Computed values

Calculations on rutile-type TiO<sub>2</sub> with 1 substitutional Pb on the Ti sublattice and 2 interstitial H per 16-formula-unit cell (most stable of the configurations tested, unstressed P1 structure, axes as in ideal rutile with a ≤ b) with r2SCAN+rVV10 (remark: this method missed its lab check; the rutile cell can't hold a distortion that may lower it; undoped rutile TiO2 comes out much too soft) yield a soft-mode frequency along a of 63 cm-1, a soft-mode frequency along b of 171 cm-1, a soft-mode frequency along c of 74 cm-1, a soft-mode share of the ionic permittivity along a of 0.21, a soft-mode share of the ionic permittivity along b of 0.12 and a soft-mode share of the ionic permittivity along c of 0.27. With HSE06 on r2SCAN geometries, we obtain for an O atom (bonded to 2 Ga and 1 Zn; to 1 In, 1 Ga and 2 Zn without the defect; 3.12 Å from the defect) at an O vacancy (charge +2; the missing O was bonded to 3 Ga; nearest metals Ga at 2.3 Å, Ga at 2.3 Å, Ga at 2.9 Å, Zn at 3.0 Å and Ga at 3.0 Å) in amorphous In-Ga-Zn oxide (In:Ga:Zn = 1:4:1) (remark: such values missed their lab check; a learned potential made the glass; includes a lasting rearrangement of the glass) a quadrupole coupling C_Q of ¹⁷O of 6.05 MHz. With r²SCAN, we obtain for an extra Al atom in amorphous Hf2Si2O5N2 (charge +1, mean over cells' lowest sites) (remark: this method missed its lab check; a learned potential made the glass; charge or spin leaves the guest in some cells) a distance from Al to its nearest atom of 1.73 Å. Calculations on Zn incorporated on the Y sublattice (Zn<sub>Y</sub>) in cubic Y<sub>2</sub>O<sub>3</sub> (Y site in a shell of 6 O, mean radius 2.28 Å, charge states 0 and -1 with net moments of 1 μB and 0 μB respectively) with HISS (remark: the same atoms are lower as another defect; the host also self-traps holes; such barriers missed their lab check, and real ones can be far lower) yield a Marcus capture barrier (hole capture at charge -1) of 0.02 eV. Calculations on the etch step CCl4(g) → CCl3 (on 2 Ti) + Cl (on 1 Ti), where the CCl3 is held only through its Cl, with no bond from its C to the surface (CCl4 breaking its C-Cl bond) on tetragonal SrTiO<sub>3</sub>(001) exposing a bare TiO<sub>2</sub> surface plane (A = 1.21 nm² per surface cell) with r2SCAN+rVV10 (remark: not checked against measurements; a spin crossing wasn't calculated; the saddle may be that of another motion) yield an activation barrier (from the adsorbed state) of 1.06 eV, a transition-state energy (relative to the separated reactants) of 0.36 eV, a reverse barrier of 0.11 eV and an overall barrier (largest rise from any state to a later one) of 1.06 eV. Calculations on the reaction Mo(NH3)P(PF3)* → Mo(NH3)P* + PF3* on Mo/N-terminated β-Mo2N(001) with r2SCAN+rVV10//rev-vdW-DF2 (remark: the same calculation in rev-vdW-DF2 missed its lab check; only an estimate, as no saddle converged; further bonds break past the saddle; the top lies below the separated reactants or products) yield an activation barrier from the adsorbed reactant of 0.19 eV. Calculations on the reaction CH3CH(CH3)OH* → CH3CH(CH3)O* + H* on Rh(111) precovered with 1.3 hfac per nm² (1.57 nm² cell, hfac: hexafluoroacetylacetonate) with rev-vdW-DF2 (remark: this method missed its lab check on clean surfaces' barriers; the barrier may be too high, as the path starts above the reactants' lowest state; any barrier to entering the layer is left out) yield an energy of the transition state relative to the gas-phase reactant of -0.19 eV. Calculations on the W-N pair (W on Ru's site and interstitial N) in Ru [P6<sub>3</sub>/mmc] (supercell of 96 sites, pair distance 4.56 Å, 1 shared host neighbour, N with 6 neighbouring Ru) with PBEsol on rescaled r2SCAN geometries (remark: not checked against measurements; may not be converged with the k-mesh) yield a binding energy (positive if they attract) of 0.007 eV. With rev-vdW-DF2, we obtain for the band of the bend of OH bonded to Al and Hf (one mode per cell) at the reacting site after the step O-H* + HfCl4 → O-HfCl3* + HCl on a-Al<sub>2</sub>O<sub>3</sub> with 7.2 surface OH sites per nm² (A<sub>cell</sub> = 1.1 nm²) (remark: not checked against measurements; one small patch, and a learned potential made the glass; other bonds also changed, which the equation doesn't show; the product may have lower forms) an infrared intensity (per cell, field normal to the surface) of 20 km/mol. With HSE, we obtain for an O vacancy holding one H in amorphous In-Sn-Zn oxide (In:Sn:Zn = 4:1:1) (remark: a learned potential made the glass; not checked against measurements) a standard deviation over sites of the reaction energy per H of filling the vacancy from H2 gas (charge 0 when empty and +1 when filled, Fermi level at the conduction band minimum) of 0.29 eV and a standard deviation over sites of the reaction energy per H of filling the vacancy from H2 gas (charge +2 when empty and +1 when filled, Fermi level at the conduction band minimum) of 0.47 eV. With optB88-vdW//rev-vdW-DF2, we obtain for Al(CH<sub>3</sub>)<sub>2</sub> on Al<sub>3</sub>Sc(111) with mixed Al/Sc termination and a Me-amd precoverage of 2.5 per nm² (2.03 nm² cell, Me-amd: N,N'-dimethylacetamidinate) (remark: the same calculation in rev-vdW-DF2 missed its lab check on clean surfaces; the clean surface's cell may differ in width) a change in adsorption energy from the clean surface (positive if weaker) of -0.08 eV. With ωB97X-D3(BJ), we obtain for an intermediate formed when ReCl<sub>5</sub> undergoes gas-phase ligand exchange with BH<sub>3</sub> to yield ReHCl<sub>4</sub> and BH<sub>2</sub>Cl (spin multiplicity 3, containing both old and new bonds) a Re-Cl distance (bond that the reaction breaks) of 2.42 Å, a Re-Cl Mayer bond order (bond that the reaction breaks) of 0.56, a B-H distance (bond that the reaction breaks) of 1.35 Å, a B-H Mayer bond order (bond that the reaction breaks) of 0.47, a Re-H distance (bond that the reaction forms) of 1.83 Å and a Re-H Mayer bond order (bond that the reaction forms) of 0.44. Calculations on outward diffusion of oxygen at the Al-terminated γ-TiAl(110) surface (indices of the four-atom cell, the most weakly bound atom of an adsorbed layer of 10.2 O atoms/nm² (7 per cell), with the others left on the surface, from its most stable site up to 2.15 Å deep to that on the surface) with rev-vdW-DF2 + harmonic transition-state theory (remark: not checked against measurements; metastable, as a structure with another adatom moved lies lower; a lower minimum on the inner side makes the barrier from there higher; the saddle leads to a state with another adatom moved) yield a log10 of the rate constant in s⁻¹ (200 °C) of 6.6, a log10 of the rate constant in s⁻¹ (300 °C) of 7.8 and a log10 of the rate constant in s⁻¹ (400 °C) of 8.6. Calculations on the etch step (*N)2(*NH)SiH + HF(g) → (*N)2SiHF···*NH2 (HF adding across the Si-N back bond (to *NH)) on (0001) face of β-Si<sub>3</sub>N<sub>4</sub> carrying 6.0 Si–H and 6.0 NH per nm² (1.50 nm² slab model) with RPBE//r2SCAN+rVV10 (remark: not checked against measurements) yield an adsorption energy before reaction (negative if bound) of -0.13 eV and a reaction energy (from the separated reactants to the product) of 0.42 eV. Calculations on a surface O atom (bonded to 2 La, and to Ti of the adsorbate; 0.1 Å below the adsorbate-free surface's top heavy atom) beside the adsorbed product of the step O-Ti(NMe2)3* + H2O → O-Ti(NMe2)2(OH)* + HNMe2 (earlier: Ti(NMe2)4 binds at O-H and loses NMe2 as HNMe2) on hexagonal La<sub>2</sub>O<sub>3</sub>(0001) hydroxylated to 10.0 OH groups/nm² (adsorbed at an areal density of 0.83/nm²) with r2SCAN ΔSCF on r2SCAN+rVV10 geometries (remark: its lab check passed, but had no case like this; one of several forms of this termination; the surface is metastable, as it has a lower form; the product may have lower forms; a little less sure, as it converged slowly) yield a core-level O 1s binding energy (from the vacuum level of the adsorbate-free surface, calibrated to one measured line) of 533.11 eV. Calculations on the reaction Ga-O + H2S → Ga-SH + H-O of one molecule with one Ga-O bond in amorphous Ga2O3 (at one 2.01 Å bond picked as typical, with the attacked Ga bonded to 6 O, and the leaving O to 3 Ga at angles of 107° and 131° to the bond) with r2SCAN on r2SCAN+rVV10 geometries (remark: not checked against measurements; a learned potential made the glass; other bonds change too; the search is unsure in glasses with a metal) yield an energy of the molecule beside the bond before it reacts (relative to the free gas and the empty glass) of 2.88 eV.